Calculations on PbGeSi8 in R3m with DFT-PBEsol yield a DOS within ~0.2 eV of EF of 0.125 states/eV per atom, a modulus of rigidity (Hill average) of 42.23 GPa, a Young's modulus (Voigt–Reuss–Hill average) of 107.5 GPa, an elastic stiffness constant C11 of 140.5 GPa, an elastic stiffness constant C12 of 52.21 GPa and an elastic stiffness constant C13 of 42.88 GPa. With DFT-PBEsol, we obtain for Ca2N2S in C2/c (uniaxial strain ε = +1.6% along [010]) a DOS within ~0.2 eV of EF of 0.518 states/eV per atom, an E_strained − E_unstrained of 0.937 meV per atom and a stress along the uniaxial loading direction (positive for tension) of 1.051 GPa. Calculations on lanthanum cobalt zinc germanide (La2Co4ZnGe3) in P-4m2 with TPSS yield a DOS within ~0.2 eV of EF of 0.944 states/eV per atom. Calculations on Cd3Sb2 in P-3m1 with OFR2 yield a DOS within ~0.2 eV of EF of 0.317 states/eV per atom. With DFT-HSE06, we obtain for ordered CaIn0.5Ga0.5N in P4mm (pressure: 9 GPa) a DOS within ~0.2 eV of EF of 0.103 states/eV per atom. With DFT-r2SCAN, we obtain for Zr2LiAu in P4/mmm a DOS within ~0.2 eV of EF of 1.006 states/eV per atom and an average Fermi velocity of 3.949 10⁵ m/s. With DFT-PBEsol, we obtain for the Ni-Cu-Sn compound NiCuSn4 in P4/mmm (+1.2% [110]/[001] shear strain) a DOS within ~0.2 eV of EF of 0.363 states/eV per atom, an E_strained − E_unstrained of 0.217 meV per atom and a shearing stress (τ) of 0.282 GPa. Calculations on the W-Au compound W5Au in Cmmm with DFT-PBEsol yield a DOS within ~0.2 eV of EF of 0.566 states/eV per atom. Calculations on copper indium tin antimonide (Cu2In2SnSb) in P-4m2 with DFT-r2SCAN yield a DOS within ~0.2 eV of EF of 0.322 states/eV per atom, a directionally averaged bare plasma frequency of 6.569 eV, an in-plane Drude plasma frequency of 6.497 eV, a Drude plasma frequency for light polarized along c of 6.712 eV, a direction-averaged ρλ of 12.60 10⁻¹⁶ Ω m² and a basal-plane ρλ of 12.96 10⁻¹⁶ Ω m². Calculations on the Ta-W-Ru compound Ta4WRu in P4/mmm with DFT-PBEsol yield a DOS within ~0.2 eV of EF of 0.503 states/eV per atom, a modulus of rigidity (Hill average) of 87.22 GPa, a Young's modulus (Voigt–Reuss–Hill average) of 234.3 GPa, an elastic stiffness constant C11 of 367.2 GPa, an elastic stiffness constant C12 of 218.0 GPa and an elastic stiffness constant C13 of 178.5 GPa. With DFT (LDA), we obtain for D022 titanium trialuminide a DOS within ~0.2 eV of EF of 0.423 states/eV per atom and an average Fermi velocity of 4.697 10⁵ m/s. With vdW-DF3-opt2, we obtain for molybdenum carbide (Mo4C) in I41/amd a DOS within ~0.2 eV of EF of 0.762 states/eV per atom.